We ran HSE06 on r2SCAN geometries on a Zn atom (bonded to 4 O; 3.52 Å from the defect) at an O vacancy (charge +2; the missing O was bonded to 2 Ga and 2 Zn; nearest metals Ga at 2.1 Å, Zn at 2.2 Å, Ga at 2.4 Å, Ga at 3.5 Å and Zn at 3.5 Å) in Ga-Zn-O in the amorphous phase (Ga:Zn at. ratio 2:1) (remark: such values missed their lab check; a learned potential made the glass; includes a lasting rearrangement of the glass) and found that its quadrupole coupling C_Q of ⁶⁷Zn is 25.5 MHz.

We ran ωB97M-V/SMD//B3LYP-D4 on the first transition state in the aqueous cleavage of the Si-O bond of Si(OH)2-O in the ring Si(OH)2O(SiH2O)3 (a cluster model of SiO2) by water (helped by NH3) (3 further explicit waters, etchant at 1 mol/L, associative path; at this point: Si-O forms and H transfer) and found that its Si-O Wiberg bond order (bond to the leaving group) is 0.57, its intrinsic atomic orbital charge on the central Si is 1.86 e, its intrinsic atomic orbital charge on the leaving O is -1.02 e and its Si-O Wiberg bond order (forming bond) is 0.40.

We ran r2SCAN+rVV10 on the reaction O-Si(OEt)3* + OH → O-Si(OEt)2(OCHMe)* + H2O (hydrogen abstraction by a radical; following O-H* + Si(OEt)4 → O-Si(OEt)3* + EtOH; the grafted Si is bonded to one O of the surface) on hydroxylated α-cristobalite SiO2(101) (single silanols, 4.9 OH/nm²) (lateral cell size 1.63 nm²) (remark: not checked against measurements) and found that its reaction energy (from the separated reactants to the separated products) is -0.95 eV, its reaction energy (from the separated reactants to the adsorbed products, before desorption) is -1.66 eV and its desorption energy of the gaseous product is 0.71 eV.

We ran ωB97M-V/SMD//B3LYP-D4 with no outer waters on [Pb(C6H4O2)(OH)]⁻(aq) (distorted trigonal pyramidal, singlet, ligand bound by 2 phenolic O; ligand, in any protonation state: catecholate) and found that its HOMO energy is -7.113 eV, its LUMO energy (may be a diffuse state) is 0.999 eV, its continuum solvation energy is -273.2 kJ/mol and its dipole moment (about the center of mass) is 8.14 D.

When a C atom (in C4H10Al; bonded to 3 H and C; one of 2 alike) of reacted AlEt3 (split into C4H10AlF (with F from the slab, on F) and C2H5 (on Si)) on β-Si3N4(0001) carrying 6.0 F nm⁻² and 6.0 NH nm⁻² (adsorbate coverage of 0.67 per nm²) is calculated with HSE06 ΔSCF on r2SCAN+rVV10 geometries (remark: not checked against measurements; other products may be lower), the core-level C 1s binding-energy shift (relative to C bonded to 3 H and C in gaseous AlEt3) is -0.51 eV.

We ran harmonic transition-state theory on RPBE//rev-vdW-DF2 on the reaction CO* → C* + O* on Hf/N-terminated HfN(100) (remark: the barrier may be too low, as DFT didn't follow the whole path) and found that its log10 of the forward rate constant in s⁻¹ (200 °C) is -1.4, its log10 of the forward rate constant in s⁻¹ (300 °C) is 0.9, its log10 of the forward rate constant in s⁻¹ (400 °C) is 2.4, its log10 of the backward rate constant in s⁻¹ (300 °C, per site at unit coverages) is 0.6 and its log10 of the reaction probability per collision from the gas (300 °C) is -7.6.

We ran binary-encounter-Bethe (BEB) theory on G0W0 levels//ωB97X-D3(BJ) on gaseous Mo(acac)2 (name: bis(acetylacetonato)molybdenum) (remark: not checked against measurements) and found that its electron-impact ionization rate coefficient (Maxwellian electrons, kT = 2 eV) is 2.1e-15 m³/s, its electron-impact ionization rate coefficient (Maxwellian electrons, kT = 3 eV) is 1.2e-14 m³/s, its electron-impact ionization rate coefficient (Maxwellian electrons, kT = 5 eV) is 6.2e-14 m³/s and its electron-impact ionization rate coefficient (Maxwellian electrons, kT = 10 eV) is 2.8e-13 m³/s.

When the reaction In(CH3)3(g) → In(CH3)2* + CH3* (dissociative adsorption) at the two atoms of one dimer (bare As and bare As) on pristine GaAs(001) c(4×4)β (middle dimer in its block, cell area 1.28 nm²) is calculated with r2SCAN+rVV10, the zero-point correction to the activation barrier (from the adsorbed state) is 0.02 eV, the zero-point correction to the transition-state energy (relative to the separated reactants) is 0.05 eV, the zero-point correction to the adsorption energy before reaction is 0.03 eV and the zero-point correction to the reaction energy (from the separated reactants to the product) is 0.10 eV.

When S on Si's site next to interstitial F in diamond cubic Si (Fd-3m) (net spin 0 μB at charge +1 and 1 μB at charge 0) is calculated with HISS (remark: it has rearranged away from the named sites; such values missed their lab check), the relaxation energy (charge +1, from the geometry of charge 0) is 0.02 eV, the Huang Rhys factor (charge +1, from the geometry of charge 0) is 0.43, the effective phonon energy (charge +1, along the +1/0 configuration coordinate) is 35 meV, the relaxation energy (charge 0, from the geometry of charge +1) is 0.01 eV, the Huang Rhys factor (charge 0, from the geometry of charge +1) is 0.40 and the effective phonon energy (charge 0, along the +1/0 configuration coordinate) is 33 meV.

When Ti on Zr's site next to interstitial O in monoclinic ZrO2 (P21/c) (in its lowest form at each charge) is calculated with DD-r2SCAN (remark: not checked against measurements), the relaxation volume (charge +1, Fermi level at the valence band top) is 2.7 Å³ and the relaxation volume (charge +1, Fermi level at the conduction band bottom) is 3.0 Å³.

We ran r2SCAN+rVV10 on layered hexagonal (held flat) ZnO with Ca on 41.7% of the cation sites (stress-free, one quasi-random Zn28Ca20O48 cell) and found that its effective coordination number of Zn is 4.1, its mean bond length of Zn is 2.036 Å, its effective coordination number of Ca is 4.8, its mean bond length of Ca is 2.255 Å, its effective coordination number of O is 4.1 and its mean bond length of O is 2.110 Å.

We ran DD-PBE0 on HSE06 geometries on the complex formed by a S-on-O substitution and a Nb-on-Hf substitution (S_O–Nb_Hf) in monoclinic HfO2 (P2_1/c, No. 14) (charge -1, spin 1, on the O site with 3 Hf at a mean 2.08 Å, about C1 symmetry, nucleus: O with 3 Hf at 2.12 to 2.23 Å and 1 Nb at 2.17 Å, 2.17 Å from the atom with the most spin) (remark: the sign means little, as η is near 1) and found that its quadrupole coupling eQVzz/h of ¹⁷O is -0.54 MHz.